First-principles data

Calculations on La2NiIr4Ge3 [P-4m2] with r²SCAN yield a shortest Ir–Ge distance of 2.48 angstrom, a shortest Ni–Ir distance of 2.49 angstrom and a shortest La–Ir distance of 3.20 angstrom. With r²SCAN, we obtain for Ca4Pd2Zn3 [C2/m] a shortest Pd–Zn distance of 2.58 angstrom and a shortest Ca–Pd distance of 2.88 angstrom. Calculations on rhombohedral Mn₃GeBr₈ [R3̄m] with r²SCAN+U+rVV10 yield a shortest Mn–Br distance of 2.70 angstrom and a shortest Ge–Br distance of 2.79 angstrom. Calculations on orthorhombic Ca₃Ir₂Si₃ [Pnma] with r²SCAN yield a shortest Ir–Si distance of 2.33 angstrom and a shortest Ca–Si distance of 2.92 angstrom.